Calculated properties

The point defect Va(V)⁰ in tetragonal NbVO5 (P4/nmm) (28-atom cell) was studied in PBEsol+SOC, where its total magnetic moment per cell equals 4.999 μ_B, its largest local magnetic moment (spin contribution) equals 0.904 μ_B and its maximum absolute m_orb over all atomic sites equals 0.003 μ_B.
Within HSE, the point defect Zr(U) in tetragonal USbTe (P4/nmm) (1 in 8) is found to have a total magnetic moment per cell of 20.47 μ_B and a largest local magnetic moment (spin contribution) of 2.777 μ_B.
The point defect Cs(Ba) (site 1 of 2) in orthorhombic BTO (BaTiO3) (C2221) (1 in 6) was studied in r²SCAN, where its total magnetic moment per cell equals 1 μ_B and its largest local magnetic moment (spin contribution) equals 0.700 μ_B.
The point defect Si(As) in trigonal In6P4AsSb (P3m1) (1 in 4) was studied in GGA-PBEsol (remark: doubtful: the moment doesn't fit the electron count, so bands are partly filled on this k-mesh), where its total magnetic moment per cell equals 0.554 μ_B and its largest local magnetic moment (spin contribution) equals 0.058 μ_B.
The point defect V(O)⁰ (site 4 of 4) in monoclinic PdCuP2O7 (C2) (33-atom cell) was studied in HSE (remark: not the ground state), where its total magnetic moment per cell equals 3 μ_B and its largest local magnetic moment (spin contribution) equals 0.802 μ_B.
Within r2SCAN+D3(BJ)-ATM, a neutral La vacancy in CsLaTe2 (R-3m) (28-atom cell) is found to have a total magnetic moment per cell of 3 μ_B and a largest local magnetic moment (spin contribution) of 0.344 μ_B.
The point defect Bi(S) (site 2 of 2) in orthorhombic ordered CdS0.5Se0.5 (Pmm2) (1 in 6) was studied in r²SCAN, where its total magnetic moment per cell equals 0.998 μ_B and its largest local magnetic moment (spin contribution) equals 0.302 μ_B.
Within r²SCAN, Cr substituting for Nb in ferroelectric LiNbO3 (R3c) (1 in 8) is found to have a total magnetic moment per cell of 1 μ_B and a largest local magnetic moment (spin contribution) of 1.018 μ_B.
The point defect P(Si)⁰ in chalcopyrite cadmium silicon phosphide (40-atom cell) was studied in GGA-PBEsol (remark: doubtful), where its total magnetic moment per cell equals 0.260 μ_B and its largest local magnetic moment (spin contribution) equals 0.030 μ_B.
The point defect Sb(Ca) in sodalite-type tetracalcium trialuminate (1 in 8) was studied in DFT-LDA, where its total magnetic moment per cell equals 0.999 μ_B and its largest local magnetic moment (spin contribution) equals 0.276 μ_B.
Within rSCAN, the point defect Si(Al) in hexagonal AlB2N3 (P63mc) (25% Si) is found to have a total magnetic moment per cell of 1 μ_B and a largest local magnetic moment (spin contribution) of 0.171 μ_B.
A neutral N vacancy in NaSr4B3N6 (Im-3m) (28-atom cell) was studied in GGA-PBEsol, where its total magnetic moment per cell equals 0.924 μ_B and its largest local magnetic moment (spin contribution) equals 0.068 μ_B.
A neutral O interstitial in K4ThO4 (C2/m) (27-atom cell) was studied in DFT-LDA (remark: doubtful: the moment doesn't fit the electron count, so bands are partly filled on this k-mesh), where its total magnetic moment per cell equals 0.568 μ_B and its largest local magnetic moment (spin contribution) equals 0.506 μ_B.
Within r²SCAN, the point defect V(Cd)⁰ in hexagonal CaCdPH (P63mc) (32-atom cell) (remark: doubtful: the moment doesn't fit the electron count, so bands are partly filled on this k-mesh) is found to have a total magnetic moment per cell of 1.451 μ_B and a largest local magnetic moment (spin contribution) of 0.283 μ_B.
The point defect Hf(Sc) (site 2 of 2) in rhombohedral Sc2TiVO6 (R3) (25% Hf) was studied in HLE16 (remark: not the ground state), where its total magnetic moment per cell equals 7 μ_B and its largest local magnetic moment (spin contribution) equals 2.731 μ_B.
The point defect P(O) (2-fold site) in trigonal ordered Rb1.5Na0.5WO4 (P-3m1) (1 in 16) was studied in r²SCAN, where its total magnetic moment per cell equals 1 μ_B and its largest local magnetic moment (spin contribution) equals 0.440 μ_B.
The point defect V(Mg)⁰ in tetragonal magnesium indium selenide (MgIn2Se4) (P-42m) (28-atom cell) was studied in TASK, where its total magnetic moment per cell equals 2 μ_B and its largest local magnetic moment (spin contribution) equals 0.333 μ_B.
The point defect Sc(Mg) in orthorhombic MgPt3O6 (Cmmm) (1 in 4) was studied in r2SCAN+rVV10, where its total magnetic moment per cell equals 1 μ_B and its largest local magnetic moment (spin contribution) equals 0.075 μ_B.
The point defect Al(Ni) (6-fold site) in hexagonal ScNi5 (P6/mmm) (10% Al) was studied in rSCAN (remark: doubtful), where its total magnetic moment per cell equals 1.775 μ_B.
The point defect Sc(Gd) in M'-type gadolinium tantalate (1 in 4) was studied in PBEsol+SOC (remark: doubtful), where its total magnetic moment per cell equals 20.86 μ_B, its largest local magnetic moment (spin contribution) equals 6.740 μ_B and its maximum absolute m_orb over all atomic sites equals 0.015 μ_B.
Within GGA-PBEsol, the point defect Mg(Ga) (site 2 of 7) in trigonal ordered Ga0.875Al0.125N (P3m1) (14.3% Mg) (remark: doubtful: the moment doesn't fit the electron count, so bands are partly filled on this k-mesh) is found to have a total magnetic moment per cell of 0.760 μ_B and a largest local magnetic moment (spin contribution) of 0.579 μ_B.
Within GGA-PBEsol, Mn substituting for Hf in cubic Hf3N4 (I-43d) (1 in 12) (remark: doubtful: the moment doesn't fit the electron count, so bands are partly filled on this k-mesh) is found to have a total magnetic moment per cell of 3.222 μ_B and a largest local magnetic moment (spin contribution) of 3.005 μ_B.
Within r2SCAN+D3(BJ)-ATM, Cd substituting for In (next to 4 As) in In3Ga4P3As4 (R3m) (1 in 9) (remark: doubtful: the moment doesn't fit the electron count, so bands are partly filled on this k-mesh) is found to have a total magnetic moment per cell of 0.545 μ_B and a largest local magnetic moment (spin contribution) of 0.053 μ_B.
The point defect V(O)⁰ (4-fold site) in tetragonal barium metatantalate (BaTa2O6) (P4/mmm) (36-atom cell) was studied in AM05 (remark: doubtful: the moment doesn't fit the electron count, so bands are partly filled on this k-mesh), where its total magnetic moment per cell equals 1.343 μ_B and its largest local magnetic moment (spin contribution) equals 0.221 μ_B.
The point defect Cu(i)⁰ in orthorhombic Cd4Zn3Te7 (Imm2) (28-atom cell) was studied in r2SCAN+D4 (remark: doubtful: the moment doesn't fit the electron count, so bands are partly filled on this k-mesh), where its total magnetic moment per cell equals 0.778 μ_B and its largest local magnetic moment (spin contribution) equals 0.146 μ_B.
Within SOGGA, the point defect Cu(Zn) in ilmenite-type zinc metagermanate (R-3) (1 in 8) is found to have a total magnetic moment per cell of 0.998 μ_B and a largest local magnetic moment (spin contribution) of 0.624 μ_B.
Within GGA-PBEsol, the point defect Va(H)⁰ (site 2 of 2) in monoclinic RbH4VO2F4 (C2/c) (24-atom cell) is found to have a total magnetic moment per cell of 3 μ_B and a largest local magnetic moment (spin contribution) of 1.335 μ_B.
Within AM05, In substituting for Ge in Sr3Ga3Ge2TaO14 (P321) (1 in 4) is found to have a total magnetic moment per cell of 1 μ_B and a largest local magnetic moment (spin contribution) of 0.299 μ_B.
Within HSE, the point defect V(N)⁰ (next to 1 Ge and 3 Zr) in orthorhombic Zr3Ge2SiN8 (Imm2) (28-atom cell) (remark: doubtful) is found to have a total magnetic moment per cell of 0.498 μ_B and a largest local magnetic moment (spin contribution) of 0.104 μ_B.
Within r2SCAN+D4, a neutral Cd vacancy (site 4 of 5) in Cd5Zn3Se2Te6 (R3m) (48-atom cell) (remark: doubtful: the moment doesn't fit the electron count, so bands are partly filled on this k-mesh) is found to have a total magnetic moment per cell of 0.766 μ_B and a largest local magnetic moment (spin contribution) of 0.102 μ_B.
The point defect Y(U) in tetragonal LiUN2 (I41/amd) (25% Y) was studied in HSE, where its total magnetic moment per cell equals 1 μ_B and its largest local magnetic moment (spin contribution) equals 1.057 μ_B.
The point defect Ir(Si) in thortveitite (scandium disilicate) (1 in 8) was studied in r²SCAN, where its total magnetic moment per cell equals 1 μ_B and its largest local magnetic moment (spin contribution) equals 0.464 μ_B.